First-principles data

Crystal & Space group & Functional & Heat of formation [eV per atom] & measured \\
\hline
hexagonal YCo₄Ni & P6/mmm & r2SCAN & -0.11 & - \\
rhombohedral CoRuF₆ & R3̄ & r2SCAN & -2.10 & - \\
rhombohedral CrMn₅AlGe & R3m & r2SCAN & -0.13 & - \\
Rb3As7 & P21/m & r2SCAN+rVV10 & -0.41 & - \\
tetragonal SrLaTi₂O₆ & I4̄2m & r2SCAN & -3.51 & - \\
Mn3Br5 & Pm & r2SCAN+U & -1.10 & - \\
KMnO2 & Pnma & r2SCAN+U+rVV10 & -1.96 & - \\
LiBH4 & I-4 & r2SCAN & -0.35 & LiBH4 (Pnma): formation enthalpy -190.8 kJ/mol (298 K) \\
orthorhombic BaGe₅ & Imma & r2SCAN & -0.19 & - \\
double perovskite Cs2NaScBr6 & Fm-3m & PBE & -1.79 & - \\
cubic TaRuGe & F4̄3m & r2SCAN & -0.24 & - \\
orthorhombic Na₂Ba₂OTe₂ & Pccm & r2SCAN+rVV10 & -1.84 & - \\
tetragonal Cs₂NaCrF₅ & P4/mmm & r2SCAN & -2.90 & - \\
orthorhombic Be₂NH & Pna2₁ & r2SCAN & -0.63 & - \\
monoclinic Rb₂NaAu₃Bi₂ & P2/m & r2SCAN+rVV10 & -0.37 & - \\
orthorhombic ZnFeSiO₄ & Imma & r2SCAN+U & -2.22 & - \\
triclinic LiCo₂CrO₄ & P1 & r2SCAN+U & -1.79 & - \\
orthorhombic NaLaPb & Pnma & r2SCAN & -0.56 & - \\
triclinic EuB₂OF₆ & P1 & r2SCAN+rVV10 & -3.36 & - \\
LaAc3Fe4O12 & R-3c & r2SCAN+U & -2.84 & - \\
cubic AlTi₃CN₃ & Pm3̄m & r2SCAN & -1.49 & - \\
cubic ReMn₃ & Pm3̄n & PBE & 0.08 & - \\
orthorhombic CaMgPd & Pnma & r2SCAN & -0.60 & - \\
cubic sodium aluminum dioxide (NaAlO₂) & Fd3̄m & r2SCAN & -2.70 & NaAlO2 (Pna21): formation enthalpy -1133 kJ/mol (298 K) \\